DFT results

formula, case, theory, remark, "energy of molecular adsorption, with negative values meaning bound [eV]"
amorphous SiO2 surface bearing 4.1 OH groups per nm², "tricarbonyl(cycloheptatriene)molybdenum adsorbed on a full inhibitor layer of acetic acid (bound by AcOH + OH* → C2H3O2* + H2O; 3.4 per nm²), 1.45 nm² of surface per supercell", optB88-vdW//r2SCAN+rVV10, not checked against measurements; one patch of a glass that a learned potential made; the slab has a lower form, -0.95
bare Ru(0001) slab, "MoO2Cl2 adsorbed on a full inhibitor layer of trimethoxy(propyl)silane (bound by Si(nPr)(OMe)3 → SiC6H15O3* + ½ H2; 1.9 per nm²), 1.57 nm² of surface per supercell", rev-vdW-DF2//r2SCAN+rVV10, "not checked against measurements; it binds more strongly between the inhibitors; the adsorbed precursor is ionized, so this holds only at about one per cell", -0.81
a-Si3N4 with 4.3 NH2/nm² and 4.3 NH/nm², "tricarbonyl(trimethylenemethane)ruthenium adsorbed on a full inhibitor layer of HCOOH (bound by HCOOH + NH2* → CHO2* + NH3; 4.3 per nm²), 1.16 nm² of surface per supercell", HSE06-D3(BJ)//r2SCAN+rVV10, not checked against measurements; one patch of a glass that a learned potential made; the slab has a lower form, -0.65
bare W(110) slab, "methanesulfonic acid adsorbed, 1.13 nm² of surface per supercell", RPBE//r2SCAN+rVV10, "not checked against measurements; a lower, reacted state exists", -0.18